First-principles data

compound; system; method; remark; shortest Cl_ads–In_surf bond distance [Å]; largest change in chlorine-chlorine bond length on adsorption [Å]
Cl₂ adsorbed on bare bixbyite-structured In₂O₃(111); coverage 0.56 × 10¹⁴ cm⁻², molecular state; r²SCAN+rVV10; at best metastable, as a reacted form is lower in r2SCAN+rVV10; 2.72; 0.071